Simulation summary

We ran r2SCAN+D3(BJ) on a two-dimensional (2D) nanosheet of WMoS<sub>2</sub>Se<sub>2</sub> (Pmc2<sub>1</sub>) (1-layer) and found that its mean distance to the nearest neighbour is 2.442 Å, its height between the outermost atoms is 3.426 Å, its lattice constant a is 3.237 Å and its lattice constant b is 5.596 Å.